{"compound": "CaAgRuF6", "space_group": "P42nm", "method": "r2SCAN", "remark": "has imaginary modes; without LO-TO splitting", "highest-frequency Γ mode without LO–TO splitting [cm-1]": 545}
{"compound": "La3AlVSe7", "space_group": "P63", "method": "r2SCAN+rVV10 and HSE06", "static k value": 15.2}
{"compound": "Ga5As2PS3", "space_group": "Pmm2", "system": "conduction-band electrons", "method": "r2SCAN+SOC", "maximum PF/τ at 300 K [×10¹⁰ W/(m K² s)]": 5.2, "maximum PF/τ at 600 K [×10¹⁰ W/(m K² s)]": 17, "maximum PF/τ at 900 K [×10¹⁰ W/(m K² s)]": 38}
{"compound": "Zn3(AsO4)2·4H2O", "space_group": "P-1", "method": "r2SCAN", "average frequency weighted by the Zn partial VDOS [cm-1]": 175, "average frequency weighted by the H partial VDOS [cm-1]": 1697, "average frequency weighted by the As partial VDOS [cm-1]": 328, "average frequency weighted by the O partial VDOS [cm-1]": 447}